Calculations on a recoiling B atom in BN (hexagonal BN structure, bonded to 3 N, 192-atom cell at 0 K, at r2SCAN+rVV10's lattice, kicked along [0.82 0.18 -1 0.92], 69° from pointing at a bonded neighbour, on a line that passes 0.7 Å from the B atom 4.3 Å ahead, one trajectory after a recoil of 35.7 eV) with RPBE on r²SCAN geometries (remark: not checked against measurements; run without spin, though a magnetic state lies lower) yield an excess energy of the relaxed damaged cell over the undamaged cell of 14.96 eV.
Calculations on the breaking of the silicon-silicon bond in SiH(SiH3)F-SiH3 (a molecular model of silicon) by the OH⁻ ion in water (3 further explicit waters, etchant at 1 mol/L, associative path) with PBE0-D3(BJ)/SMD//B3LYP-D4 (remark: this method missed its lab check; the change with temperature is unreliable) yield a log10 of the Eyring rate constant per bond (s⁻¹) at 80 °C and 1 M etchant of 6.6.
Calculations on the gas-phase silylation Hf(N(CH3)2)3Cp + SiH4 → Hf(N(CH3)2)3(SiH3) + CpH with ωB97X-D3(BJ) yield an activation entropy ΔS‡ at 298 K and 1 bar for the singlet pathway from isolated reactants of -147.2 J/(mol K) and a ZPE contribution to ΔH‡ relative to the separated reactants on the singlet surface of 1.1 kJ mol⁻¹.
With HSE06, we obtain for a complex of the N vacancy and a Hf dopant on an Al site (V_{N}–Hf_{Al}) in w-AlN (charge +1, spin 1/2, about Cs symmetry, nucleus: Al with 4 N at 1.87 to 1.90 Å, 5.34 Å from the atom with the most spin, mean of 2 alike) an aluminum-27 nuclear quadrupole coupling eQV_zz/h of 1.83 MHz, an asymmetry parameter of the electric-field-gradient (EFG) tensor of 0.59, a ∫(ρ↑ − ρ↓) dV over the atom's Voronoi cell of 0.006 electrons, an integrated s spin density inside the atomic PAW sphere of 0.001 electrons, an atomic p spin population ρ_p (PAW sphere) of 0.003 electrons and a d contribution to the site's PAW-sphere spin magnetisation of 0.002 electrons.
Calculations on the F-transfer step from adsorbed CF4 to the W(110) surface, CF4* → CF3* + F* with rev-vdW-DF2 (remark: this method missed its lab check) yield an E_TS − E_IS, with the adsorbed reactant as initial state of 1.17 eV and an E_a,app (from the gas-phase reactant) of 1.03 eV.
With r2SCAN, we obtain for an H atom (neighbours Zn at 1.58 Å (which has 3 O), In at 2.24 Å (3 O); nearest O at 2.40 and 2.73 Å) at an O vacancy with one H 3.7 Å away (charge -1; as H on metal; the missing O was bonded to 2 In and 2 Zn; the metals nearest to the vacant site are Zn at 1.8 Å, In at 2.0 Å, Zn at 2.3 Å, In at 2.7 Å and In at 3.4 Å) in amorphous In-Ga-Zn oxide (In:Ga:Zn = 5:1:6) (remark: such values missed their lab check, which had only other elements; a learned potential made the glass; it may ionize in a larger cell; metals trap two of the electrons, and in HSE06 such forms are almost never as stable as charge +1) a ²H quadrupolar coupling constant (C_Q) of 0.058 MHz and an EFG tensor asymmetry of 0.29.
With HSE06 on r²SCAN geometries, we obtain for an O atom (bonded to 3 Ga at 1.82 to 2.09 Å) (the higher in coupling of 2 such) in amorphous Ga2O3 (defect-free, quenched sample 6) (remark: such values missed their lab check; a learned potential made the glass) a ¹⁷O NMR quadrupolar coupling parameter C_Q of 5.79 MHz.
With LAK ΔSCF on r²SCAN geometries, we obtain for a Ga atom (neighbours O at 1.87, 1.88, 1.91, 1.94 and 2.30 Å; nearest metal Zn at 2.98 Å; 2.84 Å from the defect) at interstitial H (charge +1; as a hydroxyl; nearest metals Ga at 2.3 Å, In at 2.5 Å, In at 2.5 Å, Ga at 2.6 Å and Ga at 2.8 Å) in amorphous In-Ga-Zn oxide (In:Ga:Zn = 1:4:1) (remark: not checked against measurements; a learned potential made the glass; without the cell's charged background, about 0.2 eV higher per unit of positive charge) a Ga 2p binding energy relative to the average for gallium in the defect-free film of 0.52 eV.